Calculations on O3 adsorbed on bare WC(0001), ending in W (coverage 1.14 per nm², reacted: split into 3 × O (on W), 2 O-O bonds opened) with rev-vdW-DF2 yield a shortest bond from adsorbate O to surface W of 2.05 Å.